gaseous AlO2, name: aluminium dioxide | binary-encounter-Bethe (BEB) theory on Hartree-Fock orbitals with an ωB97M-V threshold (remark: this method missed its lab check) | peak total electron-impact ionisation cross-section 5.73 Å²
clean RuO2(110) surface, ordered monolayer of the amine C4H11N (R-NH2 → RNH2*, R = butyl), coverage 5.1 molecules nm⁻², 2 per surface cell | rev-vdW-DF2 (remark: this kind of calculation missed its lab check; r2SCAN+rVV10's magnetism here may be an artefact; without spin, though the layer may be magnetic) | monolayer thickness (top atom of the uncoated surface to top atom of the molecules, excluding H) 5.6 angstrom
an O vacancy in amorphous In-Y oxide (In:Y = 5:1), mean over 5 sites with 3 In around the O site | HSE06 (remark: a learned potential made the glass; probably too shallow; leaves out levels buried in the valence band; some of its traps are shallow in r2SCAN, and may ionise in a larger cell) | occupied defect Kohn–Sham eigenvalue relative to the CBM, charge 0 -0.99 eV
Y- and Ta-codoped o-Hf0.5Zr0.5O2 (Pca2₁), Y at 6.25% and Ta at 6.25% of the cation sublattice, (001) epitaxial film, biaxial strain of 0%, alloy modelled by one Hf14Zr14Y2Ta2O64 SQS, spatially uniform switching by oxygen transit through the metal planes, via Pbcm | HSE06 on r2SCAN+rVV10 geometries | theoretical band gap (at the transition state) 5.27 eV
initially bare cubic TaN(100), then modified (added Cl: 5.2 per nm²), recoil ejection of Cl from the surface, topmost Cl, bonded to 1 surface Ta atom, initial velocity along the outward normal, 0.77 nm² supercell, T = 0 K | PBEsol on r2SCAN geometries (remark: not checked against measurements) | rigid dissociation energy for loss of neutral Cl (no atoms relaxed) 4.47 eV
amorphous multicomponent oxide with In, Ga and Zn cations in a mole ratio of 3:2:1, Ga atom (bonded to 4 O; 3.17 Å from the defect) at interstitial H (charge -1; as H on metal; nearest metals In at 1.8 Å, In at 1.9 Å, Zn at 3.0 Å, In at 3.2 Å and Ga at 3.2 Å) | LAK on r2SCAN geometries (remark: such values missed their lab check; a learned potential made the glass; usually not the lowest form at this charge; includes a lasting rearrangement of the glass) | ⁷¹Ga C_Q -16.3 MHz
gaseous CuCl(CNMe), name: chloro(methyl isocyanide)copper | binary-encounter-Bethe (BEB) theory on G0W0 levels//ωB97X-D3(BJ) (remark: not checked against measurements) | total electron-impact ionization cross section at 70 eV 12.9 Å² | total electron-impact ionization cross section at 100 eV 13.2 Å² | total electron-impact ionization cross section at 200 eV 11.5 Å² | total electron-impact ionization cross section at 500 eV 7.45 Å² | total electron-impact ionization cross section at 1000 eV 4.74 Å²
θ-Al2O3 (C2/m), F on O's site next to N on O's site, charge +1, spin 1/2, on the O site with 3 Al at a mean 1.83 Å and the O site with 3 Al at a mean 1.79 Å, about C1 symmetry, nucleus: O with 3 Al at 1.76 to 1.89 Å, 2.72 Å from the atom with the most spin | r2SCAN on HSE06 geometries | ¹⁷O quadrupolar coupling constant CQ 3.14 MHz | spin-up minus spin-down electron count in the atom's Voronoi cell 0.016 electrons